We ran DFT (PBE) on a nanosheet of ZrSnS4 (remark: without LO-TO splitting) and found that its highest zone-center phonon frequency is 336 cm⁻¹.

When ordered Cd0.5Zn0.5O [P-4m2, no. 115] (+2.4% isotropic strain within the (001) plane) is calculated with DFT-LDA (remark: without LO-TO splitting), the highest zone-center phonon frequency is 505 cm⁻¹.

We ran WC on CaCuSe2 [P4/mmm, no. 123] (remark: without LO-TO splitting) and found that its highest zone-center phonon frequency is 265 cm⁻¹.

We ran PET-OMat-S (machine-learned potential) on PtNiCu2 [C2/m, no. 12] (remark: without LO-TO splitting) and found that its highest zone-center phonon frequency is 252 cm⁻¹.

We ran revPBE on rock-salt LaAs [Fm-3m, no. 225] (remark: without LO-TO splitting) and found that its highest zone-center phonon frequency is 116 cm⁻¹.

When B2NP [P-6m2, no. 187] is calculated with MACE-MPA-0+D3(BJ) (machine-learned potential) (remark: doubtful: it relaxed to a cell whose proportions differ from the given one's by over 8%; without LO-TO splitting), the highest zone-center phonon frequency is 1298 cm⁻¹.

When TaMoCo2 [Cmmm, no. 65] (shear strain of +2.4% between the [001] and [100] directions) is calculated with DFT (PBEsol) (remark: without LO-TO splitting), the highest zone-center phonon frequency is 265 cm⁻¹.

We ran DFT (PBEsol) on RhPt [R-3m, no. 166] (shear strain of +2.4% between the [1-100] and [11-20] directions) (remark: without LO-TO splitting) and found that its highest zone-center phonon frequency is 232 cm⁻¹.